Computed values

Compound & Case & Functional & Remark & Result \\
\hline
amorphous Al$_{2}$O$_{3}$ film on amorphous InGaZnO$_{4}$ & O atom (bonded to 2 Ga at 1.88 to 1.98 Å and 1 Zn at 1.97 Å; 2.9 Å from the defect's centre; 2.6 Å into the amorphous InGaZnO4 from the interface) at a Ga vacancy with added 2 H (charge -1; 2.0 Å into the amorphous InGaZnO4 from the interface) in a stack & PBEsol ΔSCF on HSE06 geometries & atoms' shifts narrowly missed their lab check; one small model of the interface; includes a wider rearrangement of the stack; a lower structure may be missing & O 1s chemical shift from the average binding energy in the bulk-like region of the amorphous InGaZnO$_{4}$ in the absence of the defect -0.41 eV; ΔE$_{init}$(O 1s) relative to the mean binding energy inside defect-free a-InGaZnO$_{4}$ -0.67 eV; O 1s final-state shift, referenced to the mean peak position in the interior of the pristine amorphous InGaZnO$_{4}$ 0.26 eV \\
bare amorphous InGaZnO4 & O atom (in C5HF6O2; bonded to C, and to Zn of the surface) of reacted hexafluoroacetylacetone (enol) (split into C5HF6O2 (on In and Zn) and H (on O)), coverage 0.86 per nm² & HSE06 ΔSCF on r²SCAN+rVV10 geometries & not checked against measurements; one small patch, and a learned potential made the glass; other products may be lower & core-level O 1s binding-energy shift (relative to O bonded to C in gaseous Hhfac) -0.56 eV \\
In-Zn-O in the amorphous phase (In:Zn at. ratio 1:3) & O atom (of those within 4 Å) whose 1s level changes most at an O vacancy (charge 0) & r²SCAN ΔSCF & not checked against measurements; a learned potential made the glass; most sites may ionize in a larger cell; some sites aren't minima in HSE06; some sites include a lasting rearrangement of the glass & site-averaged O 1s CLS in 4-fold zinc coordination (3 sites, site BE minus mean O BE in the defect-free film) 0.02 eV \\
a-In–Ga–Zn–O with cation ratio In:Ga:Zn = 3:1:2 & O atom (neighbours Zn at 1.93 Å (which has 4 O), Zn at 2.11 Å (4 O), In at 2.18 Å (5 O), In at 2.33 Å (5 O); 2.49 Å from the defect) at an O vacancy (charge +2; the missing O was bonded to 1 In and 3 Zn; nearest metals Zn at 2.2 Å, In at 2.3 Å, Zn at 2.5 Å, Zn at 2.5 Å and Zn at 3.4 Å) & LAK ΔSCF on r²SCAN geometries & not checked against measurements; a learned potential made the glass; without the cell's charged background, about 0.2 eV higher per unit of positive charge & O 1s core-level binding energy shift relative to the O average in the defect-free film 0.21 eV \\
a-In–Ga–Zn–O with cation ratio In:Ga:Zn = 2:1:1 & O atom (neighbours Ga at 1.88 Å (which has 4 O), Zn at 1.96 Å (4 O), In at 2.09 Å (4 O)), defect-free, quenched sample 5 & r²SCAN ΔSCF & not checked against measurements; a learned potential made the glass & O 1s core-level binding energy shift relative to the O average in the defect-free film 0.32 eV \\
Al2O3 on In-terminated InP(001) & O atom (bonded to 3 Al at 1.75 to 1.92 Å; 2.4 Å into the amorphous Al2O3 from the interface) in a stack & PBEsol ΔSCF on HSE06 geometries & atoms' shifts narrowly missed their lab check; one small model of the interface & ΔE$_{B}$(O 1s) referenced to the average line position inside the a-Al$_{2}$O$_{3}$ layer -0.19 eV; O 1s BE shift due to initial-state effects, relative to the average BE inside the a-Al$_{2}$O$_{3}$ layer -0.13 eV; total minus initial-state O 1s core-level shift (both relative to the mean line inside the amorphous Al$_{2}$O$_{3}$) -0.06 eV \\
a-In–Ga–Zn–O with cation ratio In:Ga:Zn = 4:2:3 & O atom (of a hydroxyl; neighbours Zn at 2.02 Å (which has 4 O), Zn at 2.05 Å (4 O), In at 2.30 Å (6 O); H at 0.993 Å; 0.99 Å from the defect) at interstitial H (charge +1; as a hydroxyl; nearest metals Zn at 2.3 Å, Zn at 2.4 Å, In at 2.7 Å, In at 2.8 Å and Ga at 2.9 Å) & r²SCAN ΔSCF & a learned potential made the glass; the structure isn't a minimum in HSE06; includes a lasting rearrangement of the glass; without the cell's charged background, about 0.2 eV higher per unit of positive charge & O 1s core-level binding energy shift relative to the O average in the defect-free film 1.49 eV \\
In-Ga-O in the amorphous phase (In:Ga at. ratio 1:1) & O atom (neighbours Ga at 1.82 Å (which has 4 O), In at 2.13 Å (5 O), In at 2.34 Å (6 O); 3.25 Å from the defect) at an O vacancy holding two H (charge 0; as two H on metals; the missing O was bonded to 2 In and 1 Ga; nearest metals Ga at 1.9 Å, In at 2.1 Å, In at 2.2 Å, Ga at 3.6 Å and In at 3.7 Å) & HSE06 ΔSCF on r²SCAN geometries & not checked against measurements; a learned potential made the glass & O 1s core-level binding energy shift relative to the O average in the defect-free film -0.35 eV \\